Computed values

HfO2 in Pca21, -3.6% biaxial strain in the (001) plane, other dimensions held
functional: PBEsol
energy relative to the unstrained cell: 54.32 meV/atom
mean in-plane stress, positive in tension: -24.25 GPa

Ag2NiSn in Pm, +2.25% biaxial strain in the (001) plane
functional: PET-OMat-S (machine-learned potential)
energy relative to the unstrained cell: 5.519 meV/atom
mean in-plane stress, positive in tension: 2.216 GPa

ZrS<sub>2</sub>, atomically thin sheet, ε = +1.5% along the shortest lattice translation, zero transverse strain
functional: GFN1-xTB (tight binding)
energy relative to the unstrained cell: 1.445 meV/atom
uniaxial stress, positive in tension: 0.737 N/m

Bi<sub>2</sub>Ag<sub>3</sub>SbSe<sub>6</sub> in P-3m1, applied [1-100]–[0001] shear of +2.4%
functional: PBE
energy relative to the unstrained cell: 0.842 meV/atom
shear stress: 0.460 GPa

SnHfS<sub>4</sub> in Cmmm, biaxially strained by -1.5% in the (001) plane
functional: MACE-MPA-0 (machine-learned potential)
energy relative to the unstrained cell: 3.199 meV/atom
mean in-plane stress, positive in tension: -1.494 GPa

ordered Sb<sub>2</sub>Se<sub>0.5</sub>Te<sub>2.5</sub> in R-3m, biaxially strained by -0.75% in the (001) plane
functional: LDA
energy relative to the unstrained cell: 0.883 meV/atom
mean in-plane stress, positive in tension: -0.616 GPa

Zn<sub>2</sub>PCl in P3m1, biaxially strained by +1% in the (0001) plane
functional: PBE+D3(BJ)
energy relative to the unstrained cell: 1.888 meV/atom
mean in-plane stress, positive in tension: 1.336 GPa

Ba2ScTaO6 in P4/mmm, +0.5% uniaxial strain along [100]
functional: PBEsol
energy relative to the unstrained cell: 0.271 meV/atom
uniaxial stress, positive in tension: 1.450 GPa

MgO, biaxially strained by +2.4% in the (001) plane
functional: PBE
energy relative to the unstrained cell: 9.138 meV/atom
mean in-plane stress, positive in tension: 6.279 GPa

ordered Sc<sub>0.5</sub>In<sub>0.5</sub>N in P4/mmm, +3.6% uniaxial deformation along [110]
functional: PBEsol
energy relative to the unstrained cell: 11.19 meV/atom
uniaxial stress, positive in tension: 7.911 GPa

CaB2PtO6 in R-3, +0.5% biaxial strain in the (10-10) plane
functional: SevenNet-l3i5 (machine-learned potential)
energy relative to the unstrained cell: 0.320 meV/atom
mean in-plane stress, positive in tension: 0.926 GPa

WTaSe<sub>2</sub>Te<sub>2</sub> in P3m1, biaxially strained by +3% in the (0001) plane
functional: rev-vdW-DF2
remark: doubtful
energy relative to the unstrained cell: 20.91 meV/atom

ordered Ni<sub>2</sub>Ge<sub>0.25</sub>Si<sub>0.75</sub> in Pm, -1.2% uniaxial deformation along [001]
functional: PET-OMAD-S (machine-learned potential)
energy relative to the unstrained cell: 1.160 meV/atom
uniaxial stress, positive in tension: -2.860 GPa

WO3 in Pm-3m, -3% biaxial strain in the (110) plane, other dimensions held
functional: LDA
energy relative to the unstrained cell: 49.27 meV/atom
mean in-plane stress, positive in tension: -21.16 GPa

ordered Si<sub>0.125</sub>Ge<sub>0.875</sub> in P-43m, biaxially strained by +0.8% in the (111) plane
functional: PET-OMAD-S (machine-learned potential)
energy relative to the unstrained cell: 1.369 meV/atom
mean in-plane stress, positive in tension: 1.199 GPa

Al<sub>2</sub>GaAs<sub>3</sub> in I-4m2, uniaxial ε_[001] = +2%, ε<sub>⊥</sub> = 0
functional: PET-MAD-S 1.6 (machine-learned potential)
energy relative to the unstrained cell: 2.949 meV/atom
uniaxial stress, positive in tension: 2.045 GPa